DFT results

At the r2SCAN+rVV10 level, a surface O atom (bonded to Si, and to V of the adsorbate; 0.3 Å below the adsorbate-free surface's top heavy atom) beside the adsorbed product of the step O-VCl3* + NH3 → O-VCl2(NH2)* + HCl (earlier: VCl4 binds at O-H and loses Cl as HCl) on α-cristobalite SiO2(101) with 4.9 single silanols per nm² (coverage 0.61 per nm²) (remark: the product may have lower forms) shows an O-Si bond distance of 1.63 Å and an interatomic distance of the O-V bond (substrate to adsorbate) of 1.76 Å.